Computed values

PbCaFeBiO6 (space group #216) by MACE-MPA-0 (machine-learned potential) → volume 13.8 Å³/atom
BaFe2TiO6 (space group #146), ε = +2% along [0001], all other strain components zero by SCAN (remark: doubtful) → electron effective mass 6.03 m_e
fluorite-type CoSi2 (space group #225), (001)-plane biaxial strain: -3% by DFT-PBEsol → density of states within about 0.2 eV of the Fermi level 0.342 states/eV per atom, mean Fermi velocity 7.290 10⁵ m/s, energy relative to the unstrained cell 17.02 meV/atom, mean in-plane stress, positive in tension -7.035 GPa
TaVN2 (space group #123) by DFT-PBEsol → magnetic moment 0.15 μB/atom
CaMgAsBr (space group #25), fixed CaMgAsI cell by DFT-PBE → mean distance to the nearest neighbour 2.746 Å, mean distance from the Br site to its 4 nearest neighbours 3.106 Å
Mg2ZnO3 (space group #164), (0001)-plane biaxial strain: -1.6% by rigid-ion Morse (force field) → volume 9.2 Å³/atom
SnGe5C2 (space group P3m1) by rev-vdW-DF2 → volume 17.6 Å³/atom
LaYTi2O6 (space group #123) by DFT-r2SCAN → density 5.876 g/cm³, mean distance to the nearest neighbour 2.100 Å, lattice constant a 3.901 Å, lattice constant c 7.792 Å, mean distance from the Ti site to its 6 nearest neighbours 1.950 Å
YCdSn2 (space group #38) by DFT-PBE → formation energy -0.29 eV/atom
dhcp Al by PET-MAD-S 1.6 (machine-learned potential) → lowest optical phonon at the zone centre (negative if imaginary) 94.10 cm⁻¹
Cd3HgSTe3 (space group Pm), +0.5% biaxial strain in the (100) plane by DFT-PBEsol → volume 31.8 Å³/atom
CaZnSeTe (space group #160), 3 GPa by DFT-PBEsol → volume 23.2 Å³/atom
WNi2Al (space group #225), fixed TiNi2Al cell by revPBE → magnetic moment 0.00 μB/atom
PdPtNi (space group P3m1) by r2SCAN+rVV10 → density of states within about 0.2 eV of the Fermi level 0.760 states/eV per atom, mean Fermi velocity 4.684 10⁵ m/s, spin polarisation near the Fermi level -57.48 %, largest spin moment on one atom 1.094 μB
FeSi-type OsSi by PET-MAD-S 1.6+D3(BJ) (machine-learned potential) (remark: without LO-TO splitting) → highest zone-center phonon 469 cm-1
bcc Fe by DFT-r2SCAN → elastic constant C12 159.2 GPa, elastic constant C44 100.1 GPa, largest spin moment on one atom 2.711 μB, Poisson's ratio (Hill average) 0.338, longitudinal speed of sound in a polycrystal 5.875 km/s, transverse speed of sound in a polycrystal 2.910 km/s [lab value: C12 141 GPa (α, bcc, single crystal, 298 K), C44 112 GPa (bcc, single crystal, 298 K), ordered moment 2.175 μB (α, for Fe, 300 K, spin moment), Poisson's ratio 0.279 (polycrystal), longitudinal speed of sound 5.96 km/s (bulk (plate) velocity), transverse speed of sound 3.24 km/s (α, 298 K)]